Simulation summary

According to DFT-r2SCAN, tetragonal Sr4HfTiNb2O12 (I4/mmm, tetragonal) has a density of states within about 0.4 eV of the Fermi level of 0.205 states/eV per atom.
At the WC level, a neutral cobalt-site vacancy (V_Co) in cubic intermetallic Fe7Co (Im-3m, cubic) (periodic cell with 32 atoms) shows a density of states within about 0.4 eV of the Fermi level of 0.852 states/eV per atom, a spin polarisation near the Fermi level of 16.68 %, a net spin moment of the cell of 69.14 μB and a largest spin moment on one atom of 2.431 μB.
At the DFT (LDA) level, antimony substituting for silicon (Sb_Si) (site 1 of 5) in monoclinic SnSi5Ge5C (Pm, monoclinic) (1-in-10 replacement) shows a density of states within about 0.4 eV of the Fermi level of 0.137 states/eV per atom.
At the rev-vdW-DF2 level, a neutral bromine-site vacancy (V_Br) (site 2 of 2) in orthorhombic Ru2Cl3Br3 (Amm2, orthorhombic) (periodic cell with 32 atoms) (remark: doubtful) shows a density of states within about 0.4 eV of the Fermi level of 0.599 states/eV per atom.
According to DFT-PBEsol, a neutral germanium-site vacancy (V_Ge) in rhombohedral Sn2CGe (R3m, rhombohedral) (periodic cell with 28 atoms) has a density of states within about 0.4 eV of the Fermi level of 0.214 states/eV per atom.
According to DFT-r2SCAN, a neutral tungsten-site vacancy (v_W) in hexagonal tungsten vanadium selenide WVSe4 (P-6m2, hexagonal) (periodic cell with 24 atoms) has a density of states within about 0.4 eV of the Fermi level of 0.424 states/eV per atom, a spin polarisation near the Fermi level of -8.67 %, a net spin moment of the cell of 3.994 μB and a largest spin moment on one atom of 1.086 μB.
According to vdW-DF-C09, germanium substituting for gallium (Ge_Ga) in tetragonal intermetallic Zr2Ga (I4/mcm, tetragonal) (25% Ge doping) has a density of states within about 0.4 eV of the Fermi level of 0.891 states/eV per atom.
At the DFT-r2SCAN level, IrCoCuAl3 (P4mm) shows a density of states within about 0.4 eV of the Fermi level of 0.229 states/eV per atom, a spin polarisation near the Fermi level of 1.98 % and a largest spin moment on one atom of 0.749 μB.
At the DFT-PBEsol level, molybdenum substituting for titanium (Mo_Ti) in orthorhombic titanium silicide TiSi (Cmmm, orthorhombic) (1-in-16 replacement) shows a density of states within about 0.4 eV of the Fermi level of 0.610 states/eV per atom.
At the rev-vdW-DF2 level, monoclinic Nb3WS3Se4Te (Cm, monoclinic) shows a density of states within about 0.4 eV of the Fermi level of 0.613 states/eV per atom and an energy of mixing from W4S3Se4Te and Nb4S3Se4Te in the Cm structure of -2.065 meV/atom.
According to DFT-r2SCAN, Zr10AlGaSn6 (P-31m) has a density of states within about 0.4 eV of the Fermi level of 0.571 states/eV per atom and an energy of mixing from Zr5AlSn3 and Zr5GaSn3 in the P63/mcm structure of 0.922 meV/atom.
According to DFT-r2SCAN, arsenic substituting for silicon (As_Si) (site 2 of 7) in monoclinic tin silicide Sn5Si7 (Cm, monoclinic) (14.3% As doping) has a density of states within about 0.4 eV of the Fermi level of 0.239 states/eV per atom.
According to r²SCAN+rVV10, rhombohedral ScSbSeTe2 (R3m, rhombohedral) has a density of states within about 0.4 eV of the Fermi level of 0.034 states/eV per atom.
According to DFT (LDA), Br substituting for S (next to 3 Ta) in TaMoS4 (P-6m2) (1 in 16) has a density of states within about 0.4 eV of the Fermi level of 0.247 states/eV per atom.
According to r²SCAN+rVV10, monoclinic titanium platinum nickel silicide TiPtNi2Si4 (Pm, monoclinic) has a density of states within about 0.4 eV of the Fermi level of 0.507 states/eV per atom.
According to DFT-r2SCAN, molybdenum substituting for hafnium (Mo_Hf) in rhombohedral hafnium zirconium titanium nitride HfZr3TiN5 (R3m, rhombohedral) (1-in-4 replacement) has a density of states within about 0.4 eV of the Fermi level of 0.332 states/eV per atom.
According to TPSS, trigonal hafnium zirconium titanium nitride HfZrTiN3 (P3m1, trigonal) has a density of states within about 0.4 eV of the Fermi level of 0.349 states/eV per atom.
At the DFT-PBEsol level, S substituting for As in InGaNAs (P3m1) (25% S) shows a density of states within about 0.4 eV of the Fermi level of 0.262 states/eV per atom.
At the PW91 level, the (010) face of orthorhombic NiGe (5.1 Å slab) shows a density of states within about 0.4 eV of the Fermi level of 0.542 states/eV per atom.
According to DFT-PBEsol, tin substituting for gallium (Sn_Ga) in trigonal indium gallium antimonide In2GaSb3 (P3m1, trigonal) (1-in-4 replacement) has a density of states within about 0.4 eV of the Fermi level of 0.132 states/eV per atom.
At the PBE+D2 level, rock-salt TiN (Fm-3m, cubic) shows a density of states within about 0.4 eV of the Fermi level of 0.398 states/eV per atom.
At the DFT-r2SCAN level, a neutral Ta vacancy (site 3 of 3) in TiTa3Nb2C3 (Cm) (27-atom cell) shows a density of states within about 0.4 eV of the Fermi level of 0.503 states/eV per atom.
According to revPBE, monoclinic intermetallic TaNb5W6 (Cm, monoclinic) has a density of states within about 0.4 eV of the Fermi level of 0.686 states/eV per atom.
At the DFT-PBE level, the (11-20) face of NiAs-type NiTe (9.9 Å slab) shows a density of states within about 0.4 eV of the Fermi level of 0.712 states/eV per atom.